## Σ5 (110)/(7-10)[001] asymmetric tilt grain boundary in fcc Al
r2SCAN results
minimum Al–Al separation: 2.54 Å

## the Σ39 (752)[-111] symmetric tilt grain boundary in CsCl-type NiAl
r2SCAN results
minimum Al–Al separation: 2.60 Å
minimum Al-Ni distance: 2.31 Å
minimum Ni–Ni separation: 2.49 Å

## Σ17 (223)[1-10] symmetric tilt grain boundary in L12 Al3Sc
r2SCAN results
minimum Al–Al separation: 2.66 Å
minimum Al-Sc distance: 2.74 Å
minimum Sc–Sc separation: 3.67 Å

## (101)[010] symmetric tilt grain boundary in θ-CuAl2
r2SCAN results
remark: a lower structure may exist
shortest Al–Al interatomic distance: 2.66 Å
shortest Al-Cu distance: 2.38 Å
shortest Cu–Cu interatomic distance: 2.40 Å

## Σ27 (552)[1-10] symmetric tilt grain boundary in CsCl-type RhAl
r2SCAN results
minimum Al–Al separation: 2.65 Å
minimum Al-Rh distance: 2.34 Å
minimum Rh–Rh separation: 2.72 Å

## the (10-14) twin boundary in corundum Al2O3
r2SCAN results
shortest Al–Al interatomic distance: 2.65 Å
shortest Al-O distance: 1.82 Å
shortest O–O interatomic distance: 2.29 Å

## Σ7 (321)[-111] symmetric tilt grain boundary in CsCl-type IrAl
r2SCAN results
minimum Al–Al separation: 2.80 Å
minimum Al-Ir distance: 2.43 Å
minimum Ir–Ir separation: 2.82 Å

## the Σ51 (117)[1-10] symmetric tilt grain boundary in CsCl-type RuAl
r2SCAN results
minimum Al–Al separation: 2.67 Å
minimum Al-Ru distance: 2.41 Å
minimum Ru–Ru separation: 2.57 Å